Calculated properties

* Sn₂PtNi (P3̄m1, trigonal): SevenNet-0 (machine-learned potential) volume 19.4 Å³/atom
* BiFeTe (P2₁/c, monoclinic): LAK volume 23.3 Å³/atom
* Al3PSb2 (P3m1): B1WC volume 25.8 Å³/atom
* Nb4SiCN2 (Pmm2): HISS volume 12.2 Å³/atom
* IrSF (P3m1, trigonal): rVV10 volume 15.8 Å³/atom
* Si₅C (P3m1, trigonal), pressure: 4 GPa: r²SCAN volume 16.2 Å³/atom
* PdCoAs (F4̄3m, cubic): PET-OMat-S (machine-learned potential) volume 15.2 Å³/atom
* LiScSn2O6 (R3), -1.2% uniaxial strain along [0001]: PET-OMat-S (machine-learned potential) volume 11.8 Å³/atom
* Sc3In3TiSe8 (R-3m): PBEsol volume 24.6 Å³/atom
* BiAgK₂Rb₃Sb (R3m, rhombohedral): LDA volume 36.4 Å³/atom
* NiBa (P6₃/mmc, hexagonal): r²SCAN volume 27.1 Å³/atom
* Cu₂Ag (P6₃/mmc, hexagonal): r²SCAN volume 13.6 Å³/atom